Zn2HgCdSe4 (R3m) by HISS → computed minimum direct band gap 1.355 eV
H3SBr (R3m), +3% uniaxial strain parallel to [1-100] by PBEsol+D4 (remark: without LO-TO splitting) → top zone-centre optical mode 2048 1/cm
Si7C (I-42m) by HSE06 → computed minimum direct band gap 0.982 eV
NaCuS (P63/mmc) by PBEsol → formation enthalpy -0.68 eV per atom